Calculations on the reaction [C4H9O3P]H* + Ru(EtCp)2 → [C4H9O3P]Ru(EtCp)* + EtCpH (Ru(EtCp)2 = bis(ethylcyclopentadienyl)ruthenium) at a full inhibitor layer of butylphosphonic acid (bound by BuPO3H2 + H* → PC4H10O3* + H2; 5.1 per nm²), less one molecule per cell, on silicon (100) surface, 2×1 dimer reconstruction, with one hydrogen atom on each dimer atom (slab cell with a surface area of 1.18 nm²) with r²SCAN+rVV10 (remark: not checked against measurements; a higher saddle may lie on the way) yield a transition-state energy (relative to the separated reactants) of 3.24 eV and an activation barrier (from the adsorbed state) of 4.01 eV.
With rev-vdW-DF2//r²SCAN+rVV10, we obtain for the reaction [C4H10N]* + Ru(EtCp)2 → EtCp* + [C4H10N]Ru(EtCp) (Ru(EtCp)2 = bis(ethylcyclopentadienyl)ruthenium) at a full inhibitor layer of butylamine (bound by BuNH2 → C4H10N* + ½ H2; 6.1 per nm²) on clean (111) facet of Cu (slab cell with a surface area of 1.48 nm²) (remark: not checked against measurements; a surface atom is drawn up, over an unknown barrier; an inhibitor lifts off the surface, over an unknown barrier; from a constrained structure, not a true saddle) a transition-state energy (relative to the separated reactants) of 5.28 eV and an activation barrier (from the adsorbed state) of 5.65 eV.
With optB88-vdW//r²SCAN+rVV10, we obtain for the reaction O-H* + Ru(EtCp)(dmpd) → O-Ru(EtCp)* + Hdmpd (Ru(EtCp)(dmpd) = (2,4-dimethylpentadienyl)(ethylcyclopentadienyl)ruthenium) at a full inhibitor layer of bis(dimethylamino)dimethylsilane (bound by SiMe2(NMe2)2 + H* → SiC4H12N* + C2H7N; 2.1 per nm²) on amorphous SiO2 with 4.1 OH per nm² (1.45 nm² cell) (remark: not checked against measurements; one patch of a glass that a learned potential made; the slab has a lower form) a transition-state energy (relative to the separated reactants) of 0.17 eV, an activation barrier (from the adsorbed state) of 1.28 eV, a shift of the transition-state energy by the inhibitor (inhibited less uninhibited surface, each at its best site) of 1.00 eV, a reaction energy (from the separated reactants to the adsorbed products) of -0.11 eV and a reaction energy (from the separated reactants to the separated products) of 1.52 eV.
With rev-vdW-DF2//r²SCAN+rVV10, we obtain for the reaction [C2H3O2]* + RuCpEt(CO)2 → [C2H3O2]Ru(C5H5)Et(CO)* + CO (RuCpEt(CO)2 = dicarbonyl(cyclopentadienyl)(ethyl)ruthenium) at a full inhibitor layer of acetic acid (bound by AcOH → C2H3O2* + ½ H2; 7.6 per nm²), less one molecule per cell, on clean (0001) facet of Ru (slab cell with a surface area of 1.57 nm²) (remark: not checked against measurements; from a constrained structure, not a true saddle) a transition-state energy (relative to the separated reactants) of 2.54 eV and an activation barrier (from the adsorbed state) of 2.97 eV.
Calculations on the reaction Si-O + NH3 → Si-NH2 + H-O of one molecule with one Si-O bond in amorphous SiO_x network with stoichiometry x = 1.75 (represented by Si40O70) (local geometry of one site selected for a low transition state: Si–O 1.63 Å, Si–O–Si 140°, 4 O nearest neighbours at the attacked Si, 2 Si at the leaving O) with r²SCAN+rVV10 (remark: barely checked against measurements; the glass is a bond-switching model; probably about 0.2 eV too low, to judge by coupled cluster on molecules) yield a transition-state energy (relative to the free gas and the empty glass) of 0.42 eV and an activation barrier (from the molecule's lowest state beside the bond) of 1.04 eV.
Calculations on the reaction O-H* + Ru(EtCp)2 → O-Ru(EtCp)* + EtCpH (Ru(EtCp)2 = bis(ethylcyclopentadienyl)ruthenium) at a full inhibitor layer of bis(dimethylamino)dimethylsilane (bound by SiMe2(NMe2)2 + 2 H* → SiC4H13N* + C2H7N; 2.0 per nm²), less one molecule per cell, on amorphous WO3 surface bearing 4.1 OH groups per square nanometer, a model of the native oxide on W metal (slab cell with a surface area of 1.46 nm²) with rev-vdW-DF2//r²SCAN+rVV10 (remark: not checked against measurements; from a constrained structure, not a true saddle; one patch of a glass that a learned potential made) yield a transition-state energy (relative to the separated reactants) of 0.96 eV, an activation barrier (from the adsorbed state) of 1.97 eV and a shift of the transition-state energy by the inhibitor (inhibited less uninhibited surface, each at its best site) of 0.96 eV.
With r²SCAN+rVV10, we obtain for the reaction OH* + aniline → NHPh* + H2O on amorphous MoO3 surface bearing 4.1 OH groups per square nanometer, a model of the native oxide on Mo metal (slab cell with a surface area of 1.46 nm²) (remark: this method missed its lab check on barriers; one patch of a glass that a learned potential made) a transition-state energy (relative to the separated reactants) of 0.37 eV.
Calculations on the reaction MoOCl4 → MoCl4* + O* at a full inhibitor layer of butanal (bound by butanal → C4H7O* + ½ H2; 5.9 per nm²) on clean (110) facet of Mo (slab cell with a surface area of 1.54 nm²) with optB88-vdW//r²SCAN+rVV10 (remark: not checked against measurements; an unconfirmed saddle; its electronic state is in doubt) yield a transition-state energy (relative to the separated reactants) of 0.25 eV and a shift of the transition-state energy by the inhibitor (inhibited less uninhibited surface, each at its best site) of 5.85 eV.
With rev-vdW-DF2//r²SCAN+rVV10, we obtain for the reaction C5H13O2Si* + H2 → C5H14O2Si + H* at a full inhibitor layer of trimethoxy(propyl)silane (bound by Si(nPr)(OMe)3 → SiC5H13O2* + CH2O* + ½ H2; 2.0 per nm²) on clean (110) facet of W (slab cell with a surface area of 1.48 nm²) (remark: r2SCAN+rVV10 missed its lab check on layers' densities and losses; a higher saddle may lie on the way; the reference surface relaxed to a lower form) a transition-state energy (relative to the separated reactants) of -0.06 eV and a largest barrier from a minimum on the path itself of 0.93 eV.
Calculations on the reaction O-H* + MoCl5 → O-MoCl4* + HCl at a full inhibitor layer of butanethiol (bound by BuSH + OH* → C4H9S* + H2O; 3.3 per nm²) on a-HfO2 (6.7 OH/nm²) (slab cell with a surface area of 1.19 nm²) with HSE06-D3(BJ)//r²SCAN+rVV10 (remark: not checked against measurements; from a constrained structure, not a true saddle; one patch of a glass that a learned potential made; the products lie above the transition state) yield a transition-state energy (relative to the separated reactants) of -0.19 eV and a shift of the transition-state energy by the inhibitor (inhibited less uninhibited surface, each at its best site) of 2.17 eV.
Calculations on the reaction O-H* + MoOF4 → O-MoOF3* + HF at a full inhibitor layer of bis(dimethylamino)dimethylsilane (bound by SiMe2(NMe2)2 + H* → SiC4H12N* + C2H7N; 1.8 per nm²) on a-Al2O3 (7.2 OH/nm²) (slab cell with a surface area of 1.11 nm²) with optB88-vdW//r²SCAN+rVV10 (remark: not checked against measurements; a higher saddle may lie on the way; one patch of a glass that a learned potential made; the slab has a lower form) yield a transition-state energy (relative to the separated reactants) of -0.93 eV, an activation barrier (from the adsorbed state) of 0.41 eV and a shift of the transition-state energy by the inhibitor (inhibited less uninhibited surface, each at its best site) of 0.28 eV.
Calculations on the reaction Hf(NMe2)4 → C8H23HfN4* + H* (by C-H scission, on the surface's metal atoms; Hf(NMe2)4 = tetrakis(dimethylamido)hafnium) at a full inhibitor layer of acetic acid (bound by AcOH → C2H3O2* + ½ H2; 5.6 per nm²) on bare TiN(100) (1.78 nm² cell) with r²SCAN+rVV10 (remark: not checked against measurements; from a constrained structure, not a true saddle) yield a transition-state energy (relative to the separated reactants) of 2.56 eV and a shift of the transition-state energy by the inhibitor (inhibited less uninhibited surface, each at its best site) of 4.62 eV.